r²SCAN run on tetragonal gadolinium dicarbide finished: ΔH_f = -0.31 eV per atom [measured: formation enthalpy = -25 kcal/mol (298 K)]
vdW-DF-cx run on monoclinic HfO2 (space group P21/c) finished: ΔH_f = -3.64 eV per atom [measured: formation enthalpy = -1117.6 kJ/mol (monoclinic, 298 K, combustion calorimetry)]
RPBE run on cubic praseodymium hexaboride (space group #221) finished: ΔH_f = -0.47 eV per atom
GGA-PBEsol run on tetragonal Ta₅Ge₃ (space group #140) finished: ΔH_f = -0.43 eV per atom